DFT results

AuRhCa (Imma) by r2SCAN -> bulk modulus B 116 GPa
YNb2B6 (P6/mmm) by r2SCAN -> bulk modulus B 246 GPa
PdSe₂ (C2/c) by r2SCAN -> bulk modulus B 54 GPa
Zn₂AuPt (P4/mmm) by r2SCAN -> bulk modulus B 159 GPa
La6BO6N3 (Cmcm) by r2SCAN -> bulk modulus B 136 GPa
C14H18O6 (P-1) by r2SCAN+rVV10 -> bulk modulus B 20 GPa
CdIn2GeN4 (I-42m) by r2SCAN -> bulk modulus B 150 GPa
Fe₂ZrScSi₂C (Cm) by r2SCAN -> bulk modulus B 129 GPa
CaAl2S4 (Fddd) by r2SCAN -> bulk modulus B 48 GPa
TmN₃O₉ (P2₁/c) by r2SCAN+rVV10 -> bulk modulus B 29 GPa
V₄CrCuO₁₂ (C2) by r2SCAN+U -> bulk modulus B 74 GPa
ScMgPd4Ga2 (R-3m) by r2SCAN -> bulk modulus B 137 GPa